Relaxed structures from a DFT study of N(CH3)2 adsorbed on Al-terminated Al3Ti(110) precovered with 8.6 C per nm²

They can include metastable forms and reference structures, such as a clean host or a free molecule. Learned potentials proposed many of the starting structures, and made any amorphous part.

A slab (Al66C14H6NTi18), relaxed in rev-vdW-DF2 with the first 48 atoms held:
105
Lattice="10.842 0 0 -2.7105 12.9145 0 0 0 25" pbc="T T F"
Al 1.355 2.152 6
Al 4.066 2.152 6
Al 6.776 2.152 6
Al 9.487 2.152 6
Al -1.355 6.457 6
Al 1.355 6.457 6
Al 4.066 6.457 6
Al 6.776 6.457 6
Al -1.355 10.762 6
Al 1.355 10.762 6
Al 4.066 10.762 6
Al 6.776 10.762 6
Al 0 0 7.355
Ti 2.711 0 7.355
Al 5.421 0 7.355
Ti 8.132 0 7.355
Ti 0 4.305 7.355
Al 2.71 4.305 7.355
Ti 5.421 4.305 7.355
Al 8.132 4.305 7.355
Al 0 8.61 7.355
Ti 2.711 8.61 7.355
Al 5.421 8.61 7.355
Ti 8.131 8.61 7.355
Al 1.355 2.152 8.71
Al 4.066 2.152 8.71
Al 6.776 2.152 8.71
Al 9.487 2.152 8.71
Al -1.355 6.457 8.71
Al 1.355 6.457 8.71
Al 4.066 6.457 8.71
Al 6.776 6.457 8.71
Al -1.355 10.762 8.71
Al 1.355 10.762 8.71
Al 4.066 10.762 8.71
Al 6.776 10.762 8.71
Ti 0 0 10.066
Al 2.711 0 10.066
Ti 5.421 0 10.066
Al 8.132 0 10.066
Al 0 4.305 10.066
Ti 2.71 4.305 10.066
Al 5.421 4.305 10.066
Ti 8.132 4.305 10.066
Ti 0 8.61 10.066
Al 2.711 8.61 10.066
Ti 5.421 8.61 10.066
Al 8.131 8.61 10.066
Al -1.432 10.781 11.329
Al 1.27 10.805 11.272
Al 1.387 2.108 11.429
Al 6.737 2.134 11.412
Al 3.995 6.437 11.404
Al 4.071 10.761 11.386
Al 6.732 10.78 11.401
Al 9.493 1.979 11.473
C 9.45 4.458 11.549
Al 6.694 6.404 11.505
Al 9.429 6.591 11.508
Al 4.037 2.106 11.647
Al 1.319 6.482 11.552
Al 5.088 8.481 12.739
Ti -0.044 12.709 12.731
Al 2.598 12.807 12.656
Ti 5.419 4.295 12.771
Ti 7.875 8.797 12.781
Ti 0.027 4 12.949
Al -0.213 8.978 12.892
Ti 2.44 9.145 12.927
Al 8.024 12.845 12.873
Al 8.111 3.875 13.013
Al 2.659 4.305 12.959
Ti 5.35 12.587 13.045
C -1.509 7.522 13.287
C 1.369 11.189 13.293
C 6.934 5.379 13.532
C 1.095 5.552 13.474
C 4.242 10.168 13.471
C 7.223 11.062 13.499
Al 2.577 6.713 14.127
C 1.404 0.055 14.198
C 6.52 0.176 14.217
Al 9.529 1.957 14.204
Al 1.551 2.002 14.345
Al 6.078 2.071 14.289
C 3.888 5.175 14.431
Al 5.407 6.38 14.37
C 6.411 8.118 14.373
C 1.246 8.32 14.399
Al -1.694 11.031 14.363
Al -0.105 6.786 14.46
Al 7.983 6.769 14.474
Al 5.936 10.041 14.553
Al 3.134 11.304 14.744
Al 0.837 10.205 15.099
Al 3.875 3.339 15.196
N 9.352 6.475 15.895
H 9.366 4.352 15.973
H -1.525 8.575 16.297
C 9.344 5.21 16.66
C -1.504 7.619 16.846
H -0.616 5.148 17.321
H 8.438 5.137 17.288
H -0.602 7.61 17.483
H 8.45 7.571 17.499

A slab (Al66C14H6NTi18), relaxed in rev-vdW-DF2 with the first 48 atoms held:
105
Lattice="10.842 0 0 -2.7105 12.9145 0 0 0 25" pbc="T T F"
Al 1.355 2.152 6
Al 4.066 2.152 6
Al 6.776 2.152 6
Al 9.487 2.152 6
Al -1.355 6.457 6
Al 1.355 6.457 6
Al 4.066 6.457 6
Al 6.776 6.457 6
Al -1.355 10.762 6
Al 1.355 10.762 6
Al 4.066 10.762 6
Al 6.776 10.762 6
Al 0 0 7.355
Ti 2.711 0 7.355
Al 5.421 0 7.355
Ti 8.132 0 7.355
Ti 0 4.305 7.355
Al 2.71 4.305 7.355
Ti 5.421 4.305 7.355
Al 8.132 4.305 7.355
Al 0 8.61 7.355
Ti 2.711 8.61 7.355
Al 5.421 8.61 7.355
Ti 8.131 8.61 7.355
Al 1.355 2.152 8.71
Al 4.066 2.152 8.71
Al 6.776 2.152 8.71
Al 9.487 2.152 8.71
Al -1.355 6.457 8.71
Al 1.355 6.457 8.71
Al 4.066 6.457 8.71
Al 6.776 6.457 8.71
Al -1.355 10.762 8.71
Al 1.355 10.762 8.71
Al 4.066 10.762 8.71
Al 6.776 10.762 8.71
Ti 0 0 10.066
Al 2.711 0 10.066
Ti 5.421 0 10.066
Al 8.132 0 10.066
Al 0 4.305 10.066
Ti 2.71 4.305 10.066
Al 5.421 4.305 10.066
Ti 8.132 4.305 10.066
Ti 0 8.61 10.066
Al 2.711 8.61 10.066
Ti 5.421 8.61 10.066
Al 8.131 8.61 10.066
Al 1.333 10.807 11.248
Al 4.015 2.186 11.31
Al 4.109 10.743 11.341
Al -1.393 10.797 11.298
Al 1.381 2.099 11.411
Al 4.005 6.469 11.44
Al 6.767 10.804 11.382
Al 9.476 1.984 11.489
C 9.469 4.427 11.546
Al 6.694 6.4 11.509
Al 9.439 6.585 11.502
Al 1.342 6.486 11.575
Al 6.685 1.941 11.744
Al 5.124 8.567 12.71
Ti 5.417 4.288 12.828
Ti 7.954 8.889 12.806
Ti 0.121 12.696 12.778
Ti 0.101 3.993 12.901
Ti 2.453 9.055 12.903
Ti 5.404 12.654 12.927
Al 8.087 12.886 12.853
Al 8.151 3.959 13.009
Al 2.713 4.281 13.008
Al -0.181 9.089 12.977
C -1.46 7.547 13.258
C 1.162 10.931 13.274
C 4.23 10.284 13.425
C 6.944 5.436 13.524
C 1.131 5.536 13.478
C 7.225 11.14 13.468
C 6.346 0.555 13.565
Al 4.639 1.638 13.728
Al 2.903 11.677 13.815
C 1.471 0.027 14.169
Al 2.589 6.694 14.18
Al 1.623 1.987 14.325
Al 9.623 2.032 14.27
Al 5.422 6.468 14.33
C 6.43 8.213 14.347
Al -0.083 6.778 14.445
Al 7.997 6.832 14.449
Al -1.698 11.028 14.374
C 3.945 5.217 14.474
C 1.309 8.27 14.47
Al 5.921 10.14 14.516
Al 7.053 2.072 14.663
Al 0.895 10.119 15.192
Al 3.845 3.471 15.404
H 9.294 4.374 15.916
N 9.348 6.497 15.871
H -1.491 8.589 16.31
C 9.304 5.221 16.616
C -1.486 7.624 16.841
H 8.401 5.168 17.25
H -0.654 5.12 17.269
H -0.586 7.586 17.477
H 8.466 7.58 17.492

A slab (Al66C14H6NTi18), relaxed in rev-vdW-DF2 with the first 48 atoms held:
105
Lattice="10.842 0 0 -2.7105 12.9145 0 0 0 25" pbc="T T F"
Al 1.355 2.152 6
Al 4.066 2.152 6
Al 6.776 2.152 6
Al 9.487 2.152 6
Al -1.355 6.457 6
Al 1.355 6.457 6
Al 4.066 6.457 6
Al 6.776 6.457 6
Al -1.355 10.762 6
Al 1.355 10.762 6
Al 4.066 10.762 6
Al 6.776 10.762 6
Al 0 0 7.355
Ti 2.711 0 7.355
Al 5.421 0 7.355
Ti 8.132 0 7.355
Ti 0 4.305 7.355
Al 2.71 4.305 7.355
Ti 5.421 4.305 7.355
Al 8.132 4.305 7.355
Al 0 8.61 7.355
Ti 2.711 8.61 7.355
Al 5.421 8.61 7.355
Ti 8.131 8.61 7.355
Al 1.355 2.152 8.71
Al 4.066 2.152 8.71
Al 6.776 2.152 8.71
Al 9.487 2.152 8.71
Al -1.355 6.457 8.71
Al 1.355 6.457 8.71
Al 4.066 6.457 8.71
Al 6.776 6.457 8.71
Al -1.355 10.762 8.71
Al 1.355 10.762 8.71
Al 4.066 10.762 8.71
Al 6.776 10.762 8.71
Ti 0 0 10.066
Al 2.711 0 10.066
Ti 5.421 0 10.066
Al 8.132 0 10.066
Al 0 4.305 10.066
Ti 2.71 4.305 10.066
Al 5.421 4.305 10.066
Ti 8.132 4.305 10.066
Ti 0 8.61 10.066
Al 2.711 8.61 10.066
Ti 5.421 8.61 10.066
Al 8.131 8.61 10.066
Al 1.327 2.152 11.349
Al 3.945 10.733 11.313
Al 6.665 10.747 11.348
Al 6.734 6.451 11.443
Al -1.437 10.771 11.354
Al 1.268 10.813 11.363
Al 6.735 2.106 11.477
Al 9.444 2.154 11.46
Al 4.049 6.486 11.501
Al -1.372 6.553 11.477
Al 4.027 2.153 11.567
C 9.49 4.414 11.576
Al 1.391 6.451 11.578
Al 10.427 0.022 12.615
Ti 5.598 4.352 12.723
Al 5.256 8.609 12.652
Ti 2.571 8.891 12.725
Al -0.148 8.81 12.754
Ti 0.235 4.16 12.883
Ti 8.01 8.996 12.942
Ti 5.091 12.503 12.868
Ti -0.461 12.75 12.865
Al 2.301 12.864 12.944
Al 8.243 4.04 13.148
Al 2.905 4.472 13.052
C -1.523 7.45 13.256
C 4.072 10.149 13.329
C 6.818 11.287 13.387
C 3.553 1.228 13.498
C -1.017 10.526 13.502
C 6.867 5.434 13.739
C 1.353 5.623 13.728
Al 1.788 2.115 14.1
C 6.505 0.052 14.271
C 0.634 0.516 14.28
Al 9.878 1.965 14.29
C 6.449 8.259 14.274
C 1.24 8.461 14.277
Al 4.576 2.585 14.42
Al 5.206 6.569 14.404
Al -0.074 6.849 14.489
Al 2.637 6.948 14.546
Al 7.949 6.878 14.534
Al 0.838 10.465 14.462
Al -2.388 11.491 14.55
Al 7.182 1.854 14.566
Al 5.751 10.148 14.648
Al 3.336 11.189 14.967
N 9.362 6.665 15.943
H 9.315 4.546 16.123
H -1.456 8.779 16.224
C 9.346 5.437 16.769
C -1.448 7.857 16.829
H -0.592 5.377 17.4
H 8.463 5.422 17.432
H -0.536 7.862 17.451
H 8.515 7.873 17.497

A slab (Al66C12Ti18), relaxed in rev-vdW-DF2 with the first 48 atoms held:
96
Lattice="10.842 0 0 -2.7105 12.9145 0 0 0 25" pbc="T T F"
Al 1.355 2.152 6
Al 4.066 2.152 6
Al 6.776 2.152 6
Al 9.487 2.152 6
Al -1.355 6.457 6
Al 1.355 6.457 6
Al 4.066 6.457 6
Al 6.776 6.457 6
Al -1.355 10.762 6
Al 1.355 10.762 6
Al 4.066 10.762 6
Al 6.776 10.762 6
Al 0 0 7.355
Ti 2.711 0 7.355
Al 5.421 0 7.355
Ti 8.132 0 7.355
Ti 0 4.305 7.355
Al 2.71 4.305 7.355
Ti 5.421 4.305 7.355
Al 8.132 4.305 7.355
Al 0 8.61 7.355
Ti 2.711 8.61 7.355
Al 5.421 8.61 7.355
Ti 8.131 8.61 7.355
Al 1.355 2.152 8.71
Al 4.066 2.152 8.71
Al 6.776 2.152 8.71
Al 9.487 2.152 8.71
Al -1.355 6.457 8.71
Al 1.355 6.457 8.71
Al 4.066 6.457 8.71
Al 6.776 6.457 8.71
Al -1.355 10.762 8.71
Al 1.355 10.762 8.71
Al 4.066 10.762 8.71
Al 6.776 10.762 8.71
Ti 0 0 10.066
Al 2.711 0 10.066
Ti 5.421 0 10.066
Al 8.132 0 10.066
Al 0 4.305 10.066
Ti 2.71 4.305 10.066
Al 5.421 4.305 10.066
Ti 8.132 4.305 10.066
Ti 0 8.61 10.066
Al 2.711 8.61 10.066
Ti 5.421 8.61 10.066
Al 8.131 8.61 10.066
Al 1.324 2.158 11.35
Al 3.956 10.743 11.294
Al 6.69 10.747 11.336
Al -1.428 10.784 11.344
Al 1.279 10.825 11.359
Al 6.742 2.094 11.463
Al 9.447 2.159 11.468
Al 6.742 6.437 11.47
Al 1.403 6.461 11.548
Al 4.057 6.498 11.49
Al -1.364 6.575 11.529
Al 4.025 2.133 11.562
C 9.492 4.437 11.583
Al 10.429 0.02 12.621
Al 5.279 8.636 12.646
Ti 5.574 4.31 12.693
Ti 2.606 8.916 12.713
Al -0.13 8.853 12.769
Ti 0.243 4.171 12.885
Ti 5.097 12.475 12.882
Ti -0.451 12.763 12.854
Al 2.917 4.438 13.007
Ti 8.02 9.078 12.964
Al 2.311 12.859 12.965
Al 8.248 4.052 13.149
C 4.099 10.203 13.303
C -1.448 7.478 13.361
C 6.862 11.252 13.386
C 3.562 1.224 13.511
C 6.862 5.501 13.54
C -0.969 10.569 13.51
C 1.427 5.633 13.664
Al 1.797 2.121 14.109
C 6.528 0.084 14.278
C 0.637 0.53 14.282
Al 9.893 1.982 14.289
C 6.447 8.275 14.275
C 1.314 8.49 14.265
Al 4.571 2.591 14.428
Al 5.239 6.572 14.401
Al 0.066 6.865 14.415
Al 7.903 6.886 14.449
Al 7.194 1.894 14.505
Al 2.716 6.949 14.49
Al 0.89 10.493 14.464
Al -2.352 11.508 14.561
Al 5.761 10.15 14.662
Al 3.376 11.217 14.984
